Calculated properties

Q: What does PBEsol give for trigonal Ga4ScBN6 (No. 156)?
A: The V/N is 11 Å³ per atom.

Q: What does MACE-MPA-0 (machine-learned potential) give for rhombohedral Bi2AgCoY2 (No. 160) ((0001)-plane biaxial strain: +2%)?
A: The V/N is 25 Å³ per atom.